Compound  Case  Functional  Remark  Result
splitting of surface-bound HCN into surface-bound CN and H on the Al/Ni-terminated (110) face of NiAl already carrying 7.5 Al(CH₃) adsorbates per square nanometer  A = 0.94 nm²  r²SCAN+rVV10//rev-vdW-DF2  the same calculation in rev-vdW-DF2 missed its lab check on clean surfaces' barriers; an adsorbed state may be short-lived; the barrier may be too high, as the path starts above the reactants' lowest state; the saddle has no imaginary mode on a rigid slab; the layer rearranges into a higher form than its reference, and a lower one may exist  intrinsic activation energy of the surface step, from the adsorbed reactant 2.09 eV
the reaction Si2* → 2 Si* on Mo(321)  -  r²SCAN+rVV10//rev-vdW-DF2  the same calculation in rev-vdW-DF2 missed its lab check; an adsorbate's atoms are at most weakly bonded to each other  intrinsic activation energy of the surface step, from the adsorbed reactant 0.45 eV
reaction Cu(iPr-amd)* → Cu(CH3CH(CH2)NC(CH3)NCH(CH3)CH3)* + H* on Al-terminated θ-CuAl2(001)  iPr-amd: N,N'-diisopropylacetamidinate  r²SCAN+rVV10//rev-vdW-DF2  the same calculation in rev-vdW-DF2 missed its lab check  intrinsic activation energy of the surface step, from the adsorbed reactant 1.47 eV; apparent activation barrier, referenced to the gas-phase reactant -3.21 eV
*CH₂CCC → *CH₂C + *C2 on NiSi(111) (Ni/Si-terminated, Si precoverage 13.0 nm⁻²)  A = 1.16 nm²  optB88-vdW//rev-vdW-DF2  the same calculation in rev-vdW-DF2 missed its lab check on clean surfaces' barriers; the surface itself rearranges  intrinsic activation energy of the surface step, from the adsorbed reactant 1.48 eV; activation energy of the reverse reaction from the separately adsorbed products 1.28 eV
dissociation of adsorbed MoF into adsorbed Mo and F on Si-terminated hexagonal MoSi₂(101̄1)  -  rev-vdW-DF2  this method missed its lab check; the saddle has no imaginary mode on a rigid slab; an earlier saddle may be higher  intrinsic activation energy of the surface step, from the adsorbed reactant 1.06 eV
reaction AlH2(N(CH3)2)* → AlH(N(CH3)2)* + H* on Al-terminated γ-TiAl(110)  -  RPBE//rev-vdW-DF2  the saddle is mainly another motion than the bond's breaking  intrinsic activation energy of the surface step, from the adsorbed reactant 0.26 eV; apparent activation barrier, referenced to the gas-phase reactant -1.22 eV
the reaction SiF2CH3* → CH3* + SiF2* on Ir(111)  -  rev-vdW-DF2  this method missed its lab check  intrinsic activation energy of the surface step, from the adsorbed reactant 0.40 eV
CH₃CH₂CH₂CH₃* → CH₃CH₂CH₂CH₂* + H* on the Si-terminated Mo₃Si(110) surface  -  RPBE//rev-vdW-DF2  the barrier may be too low, as DFT didn't follow the whole path; the reactant is unbound in this method, so this means little  intrinsic activation energy of the surface step, from the adsorbed reactant 1.34 eV
the reaction Ru(PF3)* → Ru* + PF3* on Al-terminated RuAl(100)  -  optB88-vdW//rev-vdW-DF2  the same calculation in rev-vdW-DF2 missed its lab check  intrinsic activation energy of the surface step, from the adsorbed reactant 1.49 eV
CCHCHCHCCHCHC* dissociation into CHCHCHC* and CCHCHC* on N-precovered Rh(111) (4.0 N/nm²)  A = 1.01 nm²  r²SCAN+rVV10//rev-vdW-DF2  the same calculation in rev-vdW-DF2 missed its lab check on clean surfaces' barriers; the layer rearranges into a higher form than its reference, and a lower one may exist; the slab's lower magnetic state isn't used  intrinsic activation energy of the surface step, from the adsorbed reactant 1.49 eV; activation energy of the reverse reaction from the separately adsorbed products 0.95 eV; transition-state energy relative to that on the clean surface, both referenced to the gas phase 1.13 eV
SiCl₃F* → SiCl₂F* + Cl* on the Si-terminated NbSi₂(101̄2) surface  -  RPBE//rev-vdW-DF2  the reactant is unbound in this method, so this means little  intrinsic activation energy of the surface step, from the adsorbed reactant 0.74 eV
C₂H₅ dissociation into CH₃ and CH₂ on the Si-terminated (011) surface of IrSi (lattice axes b < a < c)  -  rev-vdW-DF2  this method missed its lab check  intrinsic activation energy of the surface step, from the adsorbed reactant 1.97 eV
elementary step C₂H₄* → CH₂CH* + H* on the Ru/Si-terminated (110) surface of RuSi in the CsCl structure type  -  rev-vdW-DF2  this method missed its lab check  intrinsic activation energy of the surface step, from the adsorbed reactant 0.90 eV; apparent activation barrier, referenced to the gas-phase reactant -0.08 eV
the reaction CH3N* → CH3* + N* on Si/Ti-terminated C54-TiSi2(131) (axes a < b < c)  -  RPBE//rev-vdW-DF2  -  intrinsic activation energy of the surface step, from the adsorbed reactant 1.64 eV
the reaction CH2CHCHCH2* → CH2CHCCH2* + H* on Ru(10-15)  -  rev-vdW-DF2  this method missed its lab check  intrinsic activation energy of the surface step, from the adsorbed reactant 0.91 eV; apparent activation barrier, referenced to the gas-phase reactant -2.26 eV
SiI₃CH₃(ads) → SiI₂CH₃(ads) + I(ads) on Si-terminated tetragonal WSi₂(112)  -  RPBE//rev-vdW-DF2  the reactant is unbound in this method, so this means little  intrinsic activation energy of the surface step, from the adsorbed reactant 0.31 eV
reaction Ti(NH3)CpCl2* → Ti(HCl)(NH2)CpCl* on N/Ti-terminated TiN(100)  -  rev-vdW-DF2  this method missed its lab check; only an estimate, as no saddle converged  intrinsic activation energy of the surface step, from the adsorbed reactant 2.72 eV
the reaction CH3NHC* → CH3NC* + H* on Al/Co-terminated CoAl(110)  -  rev-vdW-DF2  this method missed its lab check  intrinsic activation energy of the surface step, from the adsorbed reactant 1.36 eV
loss of one H atom from adsorbed SiH(CH₃)₂ to the Cu(111) surface, leaving Si(CH₃)₂* and H*  -  r²SCAN+rVV10//rev-vdW-DF2  the same calculation in rev-vdW-DF2 missed its lab check  intrinsic activation energy of the surface step, from the adsorbed reactant 0.33 eV
SiH₂Cl₂(ads) → SiH₂Cl(ads) + Cl(ads) on CoSi(100) with mixed Co/Si termination  -  RPBE//rev-vdW-DF2  it probably has a faster way to split  intrinsic activation energy of the surface step, from the adsorbed reactant 0.38 eV; apparent activation barrier, referenced to the gas-phase reactant -0.34 eV
Pt(CH₂CHCH₂)(CH₂CHCH) dissociation into Pt(CH₂CHCH₂) and CH₂CHCH on the Si-terminated (011) surface of PtSi (lattice axes b < a < c)  -  optB88-vdW//rev-vdW-DF2  the same calculation in rev-vdW-DF2 missed its lab check; the barrier may be far too high, as the path may not begin at the reactant's lowest pose; DFT didn't follow the whole path  intrinsic activation energy of the surface step, from the adsorbed reactant 0.81 eV
TaCl₂* → TaCl* + Cl* on the Al-terminated Al₃Ta(110) surface  -  RPBE//rev-vdW-DF2  -  intrinsic activation energy of the surface step, from the adsorbed reactant 0.65 eV
the reaction SiClCH3* → SiCH3* + Cl* on Ni(111)  -  optB88-vdW//rev-vdW-DF2  the same calculation in rev-vdW-DF2 missed its lab check  intrinsic activation energy of the surface step, from the adsorbed reactant 0.11 eV
SiHCH₂CHCH₂(ads) → SiCH₂CHCH₂(ads) + H(ads) on CoSi₂(110) with mixed Co/Si termination  -  rev-vdW-DF2  this method missed its lab check; the surface itself rearranges; the saddle has no imaginary mode on a rigid slab  intrinsic activation energy of the surface step, from the adsorbed reactant 0.79 eV
the reaction SiClOCH(CH2N(CH3)2)(CH3)* → SiOCH(CH2N(CH3)2)(CH3)* + Cl* on Ni-terminated δ-Ni2Si(100) (axes b < a < c)  -  rev-vdW-DF2  this method missed its lab check; the barrier may be far too high, as the path may not begin at the reactant's lowest pose  intrinsic activation energy of the surface step, from the adsorbed reactant 0.44 eV
reaction Si2H6* → 2 SiH3* on Si-terminated ZrSi2(021) (axes c < a < b)  -  r²SCAN+rVV10//rev-vdW-DF2  the same calculation in rev-vdW-DF2 missed its lab check; a pose with a barely broken bond is lower; DFT didn't follow the whole path  intrinsic activation energy of the surface step, from the adsorbed reactant 0.12 eV
reaction TaH3(Cp)* → TaH3* + (Cp)* on N-terminated ε-TaN(10-11)  -  optB88-vdW//rev-vdW-DF2  the same calculation in rev-vdW-DF2 missed its lab check; a much lower path may exist; DFT didn't follow the whole path  intrinsic activation energy of the surface step, from the adsorbed reactant 1.77 eV
the reaction Mo(NH)Br3* → MoNBr3* + H* on Mo/N-terminated β-Mo2N(001)  -  optB88-vdW//rev-vdW-DF2  the same calculation in rev-vdW-DF2 missed its lab check; the program warned about an electronic state  intrinsic activation energy of the surface step, from the adsorbed reactant 1.04 eV
the reaction Ti(cyclo[CCHCHCHCHCH])* → Ti* + cyclo[CCHCHCHCHCH]* on Si-terminated TiSi(210) (axes b < c < a)  -  rev-vdW-DF2  this method missed its lab check  intrinsic activation energy of the surface step, from the adsorbed reactant 2.17 eV
reaction Ta((CH3)3CN)(CH3NCH2)(N(CH3)2)2* → Ta((CH3)3CN)(N(CH3)2)2* + CH3NCH2* on Si-terminated TaSi2(10-12)  -  optB88-vdW//rev-vdW-DF2  the same calculation in rev-vdW-DF2 missed its lab check  intrinsic activation energy of the surface step, from the adsorbed reactant 0.79 eV
SiCl₃F* → SiCl₂F* + Cl* on the Si-terminated NiSi₂(111) surface  -  RPBE//rev-vdW-DF2  the reactant is unbound in this method, so this means little  intrinsic activation energy of the surface step, from the adsorbed reactant 1.02 eV
the reaction Al(CH3CH(CH3)O)(C2H5)* → Al(C2H5)* + CH3CH(CH3)O* on Al-terminated Al3Ti(110)  -  optB88-vdW//rev-vdW-DF2  the same calculation in rev-vdW-DF2 missed its lab check; the saddle has no imaginary mode on a rigid slab  intrinsic activation energy of the surface step, from the adsorbed reactant 0.53 eV